Q: What does PBEsol give for Si: silicon with 1 B and 2 Zn added, and 1 Si removed, in charge state +1, structure 0fc5f7?
A: The E − E_start is -0.36 eV.